DFT results

When an H atom (neighbours Ga at 1.59 Å (which has 3 O), In at 2.26 Å (6 O); nearest O at 2.35 and 2.47 Å) at interstitial H (charge -1; as H on metal; nearest metals Ga at 1.6 Å, In at 2.3 Å, Zn at 2.7 Å, In at 2.8 Å and In at 3.3 Å) in amorphous In-Ga-Zn oxide (In:Ga:Zn = 3:2:1) is calculated with HSE06 on r2SCAN geometries (remark: such values missed their lab check, which had only other elements; a learned potential made the glass; usually not the lowest form at this charge), the ²H C_Q is 0.064 MHz and the EFG asymmetry parameter η is 0.24.
We ran r2SCAN+rVV10//rev-vdW-DF2 on CH3CH2O adsorbed on Rh(111) precovered with 1.3 hfac per nm² (1.57 nm² cell, hfac: hexafluoroacetylacetonate) (remark: the same calculation in rev-vdW-DF2 missed its lab check on clean surfaces; the slab's lower magnetic state isn't used; the clean surface's cell may differ in width) and found that its adsorption energy penalty vs. the clean surface (positive = weaker binding) is -0.21 eV.
When substitutional Mn on the Al site (MnAl) in aluminum nitride (AlN) (charge 0, spin 2, about C3v symmetry, nucleus: Al with 4 N at 1.89 to 1.90 Å, 3.06 Å from the atom with the most spin, mean of 3 alike) is calculated with PBEsol on HSE06 geometries (remark: the isotropic part lacks core polarization), the isotropic hyperfine parameter a for ²⁷Al is 2.42 MHz and the ²⁷Al dipolar hyperfine coupling b (A_∥ = a_iso + 2b) is 0.67 MHz.
When SiF4 adsorbate on the clean (100) surface of copper (molecularly adsorbed at 0.99 per nm²) is calculated with r2SCAN+rVV10, the total Bader charge summed over the adsorbate atoms, net of nuclear charge is -0.07 e and the adsorption-induced work function change is -0.12 eV.